DFT results

Crystal	Symmetry	Theory	Remark	Formation energy [eV per atom]
ErIn₂N₆Sc₃	No. 156	r2SCAN meta-GGA	-	-1.46
iridium diboride (IrB₂)	No. 194	r2SCAN+SOC	-	-0.05
TiRuPtAl	P4mm	vdW-DF-cx	-	-0.89
ClPS	No. 156	HSE06+D3(BJ)	-	-0.19
lutetium niobate (LuNbO₄)	No. 63	MACE-MPA-0 (machine-learned potential)	-	-3.20
C₈GeSi₇	No. 115	DFT (PBEsol)	-	-0.19
Au3GeS4	I-42m	HSE06 hybrid DFT	-	0.00
NbNi₄	No. 87	r2SCAN meta-GGA	-	-0.17
LaPdZn2Si	Imm2	r2SCAN meta-GGA	-	-0.65
NiPdSi₂	No. 123	vdW-DF-cx	doubtful: it includes the strain energy of another functional's geometry	-0.30
Br₆CaLaNa	No. 143	WC	-	-2.06
MgPt3Ag2	P-3m1	HSE06 hybrid DFT	-	-0.28
Au₂IK₃	No. 123	SevenNet-0 (machine-learned potential)	-	-0.71
Fe₂HfMn₂P₄Zr	No. 21	RPA@r2SCAN	-	-0.78
Ca2PtAuP2	P-6m2	r2SCAN meta-GGA	-	-1.13
OZr₂	No. 162	HSE06 hybrid DFT	doubtful: it includes the strain energy of another functional's geometry	-1.91
CN₃Nb₂V₂	No. 38	MACE-MPA-0 (machine-learned potential)	-	-0.75
Ba₄Se₃Te	No. 166	DFT-LDA	-	-2.02
Pb₉SiSn₂	No. 156	DFT (PBEsol)	-	0.31
CsLi₂Sb	No. 166	PBEsol+D3(BJ)	-	-0.64
Fe9Sn2Si	Immm	DFT-LDA	doubtful: it includes the strain energy of another functional's geometry	-0.09
CrF₆Mg	No. 148	r2SCAN+rVV10	-	-3.20
Mo5Sn	Cmmm	r2SCAN+D3(BJ)	-	0.15
Nb₂Ru	No. 123	optB86b-vdW	-	-0.18